{"compound": "Cu15 Ni1", "space_group": "P-6m2", "system": "neutral copper vacancy defect (site 1 of 5), Cu-rich limit, 48-atom supercell", "method": "DFT (r2SCAN)", "defect formation enthalpy ΔHf [eV]": 1.15}
{"compound": "LaCoIn5", "space_group": "P4/mmm", "system": "Y substituting for La, 1 in 4", "method": "DFT (PBEsol)", "substitutional energy [eV]": 0.12}
{"compound": "In1 Ni1 O3(11-20) slab", "space_group": "R3c", "system": "10.4 Å thick", "method": "PBEsol+U", "total magnetic moment per atom [μB per atom]": 0.20}
{"compound": "Ba3 Cu4 Sb4", "space_group": "P-1", "system": "nickel atom occupying a copper lattice site (3-fold site), 1 in every 12 substituted", "method": "PET-OMat-S (machine-learned potential)", "substitutional energy [eV]": 0.03}